dried amorphous SiO2, with strained, exposed Si and 1.4 free OH per nm², C atom (in C2H4O; bonded to 3 H and C) of reacted MeCHO (inserted into a surface Si-O bond), coverage 0.69 per nm²
functional: HSE06 ΔSCF on r²SCAN+rVV10 geometries
remark: its lab check passed, but had no case like this; one small patch, and a learned potential made the glass; the surface is metastable, as it has a lower form; other products may be lower
C 1s core-level binding energy (CLBE, from the surface's pre-adsorption vacuum level, aligned to one measured peak): 290.45 eV